Task: estimate the PET-OMat-S+D3(BJ) (machine-learned potential) result for Ca3MgF8 (space group Immm).
Answer: mixing energy relative to MgF2 and CaF2 in the P42/mnm structure 22.02 meV per atom